{"compound": "BaMg2Ag4Zn", "space_group": "R-3m", "system": "neutral Mg-on-Ba antisite defect, 32-atom cell", "method": "HSE06 hybrid DFT", "density of states within about 0.4 eV of the Fermi energy [states/eV per atom]": 0.341}
{"compound": "cubic perovskite BaNbO3", "space_group": "Pm-3m", "system": "Zn substituting for Nb, 1 in 8", "method": "vdW-DF-cx", "remark": "doubtful", "density of states within about 0.4 eV of the Fermi energy [states/eV per atom]": 0.286}
{"compound": "Sc2Co3Ga", "space_group": "R-3m", "system": "Ti substituting for Sc, 1 in 8", "method": "PBEsol+U", "density of states within about 0.4 eV of the Fermi energy [states/eV per atom]": 1.242}
{"compound": "YNiP2", "space_group": "I-4m2", "method": "optB86b-vdW", "density of states within about 0.4 eV of the Fermi energy [states/eV per atom]": 0.340}
{"compound": "Sc6AlGaO2", "space_group": "Fmmm", "method": "DFT (PBEsol)", "density of states within about 0.4 eV of the Fermi energy [states/eV per atom]": 0.582, "G_VRH [GPa]": 46.62, "aggregate Young's modulus Y (VRH) [GPa]": 120.8, "highest phonon frequency at q = 0 for the cell used in the calculation [cm^-1]": 518.7, "Sc3GaO–Sc3AlO mixing energy (Pmmm endmembers as reference) [meV per atom]": 1.823, "Voigt-Reuss-Hill Poisson ratio ν_VRH": 0.295}
{"compound": "Y2AgGe2", "space_group": "P4/mbm", "system": "Si substituting for Ge, 1 in 12", "method": "HSE06 hybrid DFT", "density of states within about 0.4 eV of the Fermi energy [states/eV per atom]": 0.348}
{"compound": "A15 Ti3Ir", "system": "Zn substituting for Ti, 4.17% Zn", "method": "r²SCAN-L", "density of states within about 0.4 eV of the Fermi energy [states/eV per atom]": 1.254}
{"compound": "Ge8SiC", "space_group": "Imm2", "system": "neutral Ge vacancy (site 7 of 8), 50-atom cell", "method": "r²SCAN+D3(BJ)-ATM", "density of states within about 0.4 eV of the Fermi energy [states/eV per atom]": 0.095}
{"compound": "Cu2Sn", "space_group": "P4/nmm", "system": "In substituting for Sn, 1 in 8", "method": "SG4", "density of states within about 0.4 eV of the Fermi energy [states/eV per atom]": 0.321}
{"compound": "SnSi3C2Ge2", "space_group": "P3m1", "system": "neutral Ge vacancy (site 2 of 2), 32-atom cell", "method": "GFN1-xTB (tight binding)", "density of states within about 0.4 eV of the Fermi energy [states/eV per atom]": 0.204}
{"compound": "AgMnTiS4", "space_group": "Imma", "system": "Pb substituting for Ag, 1 in 4", "method": "DFT-LDA", "density of states within about 0.4 eV of the Fermi energy [states/eV per atom]": 0.534, "cell spin magnetic moment [μB]": 0.021, "highest spin moment of any atom [μB]": 3.266}
{"compound": "YRh2Zn3", "space_group": "P6/mmm", "system": "Ru substituting for Rh, 1 in 12", "method": "HSE06 hybrid DFT", "density of states within about 0.4 eV of the Fermi energy [states/eV per atom]": 0.420}
{"compound": "Ti6GaSn2", "space_group": "P31m", "method": "DFT (PBEsol)", "density of states within about 0.4 eV of the Fermi energy [states/eV per atom]": 0.961}
{"compound": "Co3Ni3Cu4", "space_group": "P3m1", "system": "Zn substituting for Ni (next to 6 Co and 6 Ni), 16.7% Zn", "method": "BEEF-vdW", "density of states within about 0.4 eV of the Fermi energy [states/eV per atom]": 0.819, "spin polarisation in the vicinity of the Fermi level [%]": -47.05, "cell spin magnetic moment [μB]": 11.56, "highest spin moment of any atom [μB]": 1.734}
{"compound": "MgLaSn2", "space_group": "I-42m", "system": "Au substituting for Mg, 1 in 8", "method": "BLYP", "density of states within about 0.4 eV of the Fermi energy [states/eV per atom]": 0.366}
{"compound": "ordered Si0.5Sn0.5", "space_group": "P2/m", "system": "neutral Sn interstitial, 24-atom cell", "method": "DFT (PBEsol)", "density of states within about 0.4 eV of the Fermi energy [states/eV per atom]": 0.375}